Calculated properties

According to PBE0-D3(BJ)//ωB97X-D3(BJ), dissociative ionization of gaseous CHF=CH to CHFC⁺ + H + 2e⁻ by electron impact (parent molecule: 2-fluorovinyl radical) (remark: not checked against measurements) has a thermochemical threshold at 0 K of 15.10 eV. According to r2SCAN-D4//ωB97X-D3(BJ), the gas-phase dissociative electron attachment e⁻ + FeBr2(CO)2 → FeBr(CO)2 + Br⁻ (remark: not checked against measurements; a ground state's spin is unsure) has a thermochemical threshold at 0 K of -0.76 eV. At the PBE0-D3(BJ)//ωB97X-D3(BJ) level, the gas-phase ion-pair formation e⁻ + SnHI2 → SnHI⁺ + I⁻ + e⁻ (remark: not checked against measurements) shows a thermochemical threshold at 0 K of 7.13 eV. At the ωB97M-V//ωB97X-D3(BJ) level, the reaction AlH₂Cl(g) + e⁻ → AlHCl⁺(g) + H(g) + 2e⁻ (remark: not checked against measurements) shows a thermochemical threshold at 0 K of 10.92 eV. At the PBE0-D3(BJ)//ωB97X-D3(BJ) level, dissociative electron attachment to gas-phase ZrF(OH) forming OH⁻ and ZrF (remark: not checked against measurements; a ground state's spin is unsure) shows a thermochemical threshold at 0 K of 4.03 eV. At the B2GP-PLYP-D3(BJ)//ωB97X-D3(BJ) level, the gas-phase dissociative electron attachment e⁻ + NBr → N + Br⁻ (remark: not checked against measurements) shows a thermochemical threshold at 0 K of -1.20 eV. At the ωB97M-V//ωB97X-D3(BJ) level, dissociative electron attachment to gas-phase Rh(SiH₃)(CO)₂ forming SiH₃⁻ and Rh(CO)₂ (remark: not checked against measurements) shows a thermochemical threshold at 0 K of 1.47 eV. According to B2GP-PLYP-D3(BJ)//ωB97X-D3(BJ), the gas-phase dissociative ionization e⁻ + MoCp2(OMe) → MoCp(OMe) + Cp⁺ + 2 e⁻ (remark: not checked against measurements) has a thermochemical threshold at 0 K of 11.58 eV.